Simulation summary

With DFT (r2SCAN), we obtain for Pb4Mg2Nb3SbO20 [Amm2] a computed energy gap of 0.3 eV.